DFT results

LDA run on WTiNbVO₈ (space group Pm) (remark: doubtful: it includes the strain energy of another functional's geometry) finished: energy of mixing from WTiV2O8 and WTiNb2O8 in the Pm structure = 4.255 meV/atom